{"formula": "Sr19O18(O2)", "sg": "P4/n", "xc": "HSE06", "computed least direct gap [eV]": 4.24}